DFT results

Q: What does r2SCAN+rVV10 give for one Kr atom in amorphous Nb2O5 network (most favorable site in one cell, center to nearest glass atom 2.72 Å before insertion, shortest contact after insertion 2.92 Å for Kr–O, no thermal motion) (remark: a learned potential made the glass)?
A: The harmonic wavenumber of the guest with the glass held still (highest mode) is 130 cm-1, the harmonic wavenumber of the guest with the glass held still (2nd highest mode) is 110 cm-1 and the harmonic wavenumber of the guest with the glass held still (3rd highest mode) is 70 cm-1.

Task: estimate the r2SCAN+rVV10 result for one Ar atom in amorphous MgSiO3 network (at one cell's bottleneck, in a ring of 2 Mg, 4 Si and 6 O atoms, centred 1.75 Å from the nearest atom of the undisturbed glass, closest contact Ar to O 2.41 Å, at the transition state) (remark: a learned potential made the glass).
Answer: harmonic wavenumber of the guest with the glass held still (highest mode) 350 cm-1 and harmonic wavenumber of the guest with the glass held still (2nd highest mode) 180 cm-1

Q: What does r2SCAN+rVV10 give for one Kr atom in amorphous LaAlO3 network (at one cell's bottleneck, in a ring of 2 Al, 2 La and 4 O atoms, centred 2.11 Å from the nearest atom of the undisturbed glass, closest contact Kr to O 2.54 Å, at the transition state) (remark: a learned potential made the glass; bonds of the glass change; a lower path may be missing)?
A: The harmonic wavenumber of the guest with the glass held still (highest mode) is 240 cm-1 and the harmonic wavenumber of the guest with the glass held still (2nd highest mode) is 220 cm-1.

Q: What does r2SCAN+rVV10 give for one CH4 molecule in amorphous As2Se3 network (saddle point at a single cell's diffusion bottleneck, whose center is 2.14 Å from the closest atom of the guest-free glass, closest contact d(H–As) = 2.55 Å) (remark: a learned potential made the glass; one of the path's saddles is unconfirmed, so the barrier may be too low; a lower path may be missing)?
A: The harmonic wavenumber of the guest with the glass held still (7th highest mode) is 1310 cm-1, the harmonic wavenumber of the guest with the glass held still (8th highest mode) is 1300 cm-1, the harmonic wavenumber of the guest with the glass held still (9th highest mode) is 1280 cm-1, the harmonic wavenumber of the guest with the glass held still (10th highest mode) is 460 cm-1, the harmonic wavenumber of the guest with the glass held still (11th highest mode) is 310 cm-1 and the harmonic wavenumber of the guest with the glass held still (12th highest mode) is 250 cm-1.